Within r2SCAN, a neutral Si vacancy defect (VSi) (4-fold site) in Ni3YSi3 (space group I4/mmm, tetragonal) (28-atom supercell, elemental reference states) is found to have a defect formation energy of 2.37 eV.

CoRh5(10-10) surface (space group P-3m1, trigonal) (4.6 Å thick film) was studied in r2SCAN+rVV10, where its electronic DOS in a window of about ±0.2 eV centered on the Fermi energy equals 1.216 states/eV per atom, its spin polarisation in the vicinity of the Fermi level equals -13.20 % and its maximum local spin moment equals 2.242 Bohr magnetons.

Within r2SCAN, Rb4Al5In (space group Imm2) (remark: doubtful: the cell and its end members may not have kept one structure) is found to have a mixing energy relative to Rb2In3 and Rb2Al3 in the I4/mmm structure of 15.18 meV atom⁻¹.

Within PBEsol, Rh3Ti2(001) surface (space group I4/mmm, tetragonal) (14.9 Å thick film) is found to have an electronic DOS in a window of about ±0.2 eV centered on the Fermi energy of 0.664 states/eV per atom.

Within PET-MAD-S 1.6 (machine-learned potential), a neutral S vacancy defect (VS) (site 1 of 2) in La8P4S3 (space group C2/m, monoclinic) (30-atom supercell, elemental reference states) is found to have a defect formation energy of 5.41 eV.

Within r2SCAN, a neutral Cu-on-Co antisite (CuCo) in CuCoRu2 (space group P-6m2, hexagonal) (cell size N_atoms = 36) is found to have an electronic DOS in a window of about ±0.4 eV centered on the Fermi energy of 1.007 states/eV per atom, a spin polarisation in the vicinity of the Fermi level of 10.74 % and a maximum local spin moment of 1.763 Bohr magnetons.

Within PBEsol+DMFT, AlNb2Ta(110) surface (space group P4/mmm, tetragonal) (9.5 Å thick film) is found to have a maximum long-time d-shell magnetic moment in the paramagnetic phase of 0.172 Bohr magnetons, a largest unscreened (instantaneous) d-shell local moment of 1.785 Bohr magnetons and a quasiparticle mass renormalisation of 1.092.

A two-dimensional structure of Bi2PbS4 (space group R-3m, rhombohedral) (1 monolayer) was studied in HSE06, where its calculated minimum direct band gap equals 1.784 eV.

Within HSE06, Ca3Cd4 (space group Immm) is found to have a S-wave velocity of the polycrystalline material of 1.980 km s⁻¹ and a ΘD (elastic) of 213.1 K.

Within r2SCAN, a neutral Al vacancy defect (VAl) in Al3Ga2CuY3 (space group P31m, trigonal) (cell size N_atoms = 27) is found to have a mean outward NN displacement Δr around the defect of 0.048 angstrom and a maximum change in position of a host atom of 0.125 angstrom.

A neutral O interstitial (O_i) in TiCa6O8 (space group Fm-3m, cubic) (cell size N_atoms = 30) was studied in PBEsol, where its maximum change in position of a host atom equals 1.298 angstrom.

Within r2SCAN, Al6Sr (space group P4/mmm, tetragonal) is found to have a mass per unit volume of 2.684 g/cc, an avg. NN distance rNN of 2.692 angstrom, an a of 4.346 angstrom, a unit cell dimension c of 8.173 angstrom and an Al–neighbour distance averaged over the 3 closest atoms of 2.620 angstrom.

Mo2TaTi(110) surface (space group P4mm, tetragonal) (6.7 Å thick film) was studied in HISS (remark: doubtful: it includes the strain energy of another functional's geometry), where its surface formation energy equals 2.95 J m⁻².

Ta substituting for Hf (TaHf) (site 2 of 4) in In2TiHf9 (space group P4/mmm, tetragonal) (1 in every 18 substituted) was studied in r2SCAN+D3(BJ), where its electronic DOS in a window of about ±0.4 eV centered on the Fermi energy equals 0.983 states/eV per atom.

Within TPSSh, Zr3SSe5 (space group Cm, monoclinic) is found to have a calculated band gap of 0.95 eV.

Sn2GeSi3N8 (space group Cm) was studied in HSE06, where its calculated largest eigenvalue gap in the neighborhood of the Fermi level equals 3.125 eV and its calculated highest occupied to lowest unoccupied eigenvalue gap equals 3.125 eV.

BiPd4Pt4(100) surface (space group I4/mmm, tetragonal) (4.2 Å thick film) was studied in r2SCAN, where its vacuum work function equals 4.86 eV.

Within MACE-MPA-0 (machine-learned potential), CdMgO2 (space group Pmmn, orthorhombic) is found to have a Voigt–Reuss–Hill shear modulus of 62.42 GPa, a Hill-averaged Young's modulus of 161.8 GPa, a Poisson's ratio (Voigt–Reuss–Hill average) of 0.296, a vL (polycrystal) of 6.001 km s⁻¹, a S-wave velocity of the polycrystalline material of 3.228 km s⁻¹ and a ΘD (elastic) of 472.7 K.

Fe2Co3 (space group P3m1) was studied in PBEsol+DMFT, where its maximum long-time d-shell magnetic moment in the paramagnetic phase equals 1.180 Bohr magnetons and its largest unscreened (instantaneous) d-shell local moment equals 2.144 Bohr magnetons.

Hf substituting for Zr (HfZr) (6-fold site) in FeZr10Sb5 (space group C2, monoclinic) (1 in every 20 substituted) was studied in HSE12s (remark: doubtful: the cells may be in different spin or electronic states, so their differences needn't come from the stated change), where its spin polarisation in the vicinity of the Fermi level equals -1.45 % and its total magnetization of the cell equals 5.231 Bohr magnetons.

Cd5S3SeTe (space group Imm2) was studied in PET-OMat-S+D3(BJ) (machine-learned potential), where its mean atomic volume equals 27.6 Å³/atom.

Within SevenNet-0 (machine-learned potential), NiPd4 (space group I4/mmm, tetragonal) is found to have a Voigt–Reuss–Hill shear modulus of 50.96 GPa, a Hill-averaged Young's modulus of 138.9 GPa, a single-crystal elastic constant C11 of 264.4 GPa, a single-crystal elastic constant C12 of 83.76 GPa, a single-crystal elastic constant C13 of 157.3 GPa and a single-crystal elastic constant C33 of 193.3 GPa.

Y substituting for Zr (site 1 of 2) in ZrCo3B2 (space group R-3m) (1 in 6) was studied in r2SCAN, where its electronic DOS in a window of about ±0.4 eV centered on the Fermi energy equals 0.537 states/eV per atom.

Sr3SeTe2(001) surface (space group Immm, orthorhombic) (20.6 Å thick film) was studied in optB88-vdW, where its EA equals 2.47 eV.

Sn8Pd5Ni (space group P1, triclinic) was studied in r2SCAN, where its mass per unit volume equals 9.073 g/cc, its avg. NN distance rNN equals 2.692 angstrom, its a equals 6.684 angstrom, its unit-cell edge length b equals 6.883 angstrom, its unit cell dimension c equals 6.887 angstrom and its Ni–neighbour distance averaged over the 8 closest atoms equals 2.724 angstrom.

Within vdW-DF2, a neutral Bi vacancy defect (VBi) in BiYO2F2 (space group P-4m2, tetragonal) (cell size N_atoms = 24) is found to have a total magnetization of the cell of 1 Bohr magnetons and a maximum local spin moment of 0.083 Bohr magnetons.

In3AsSSe2(100) surface (space group Pmn21, orthorhombic) (8.2 Å thick film) was studied in r2SCAN+D3(BJ)-ATM, where its ionization potential equals 5.80 eV.

Cd substituting for Ga (CdGa) in Ga2Ni4La3 (space group C2/m, monoclinic) (1 in every 6 substituted) was studied in PBEsol, where its substitution energy E_sub equals 1.08 eV.

Within r2SCAN, a neutral Zn vacancy defect (VZn) (site 4 of 7) in Zn7HgS4Te4 (space group P3m1, trigonal) (48-atom supercell, elemental reference states) is found to have a defect formation energy of 1.84 eV.

Within MS-B86bl, BiSc2O2(101) surface (space group I4/mmm, tetragonal) (3.5 Å thick film) is found to have a vacuum work function of 3.55 eV.

Within HSE06, the (001) surface of Sc4CSn2 (space group I4/mmm) (14.8 Å film) (remark: doubtful: it includes the strain energy of another functional's geometry) is found to have a surface formation energy of 0.66 J m⁻².

Within PBEsol, Pb substituting for Ag (PbAg) in Ga9Ag2Mg3 (space group C2/m, monoclinic) (1 in every 4 substituted) is found to have a substitution energy E_sub of 1.39 eV.